When gas-phase negative ion formation via e⁻ + TiHCl → TiH + Cl⁻ is calculated with CCSD(T)//ωB97X-D3(BJ) (remark: not checked against measurements), the thermochemical threshold energy at 0 K is 1.48 eV.

When the gas-phase dissociative ionization e⁻ + SiMe3(NEtMe) → SiMe2(NEtMe)⁺ + CH3 + 2 e⁻ is calculated with r2SCAN-D4//ωB97X-D3(BJ) (remark: not checked against measurements), the thermochemical threshold energy at 0 K is 8.98 eV.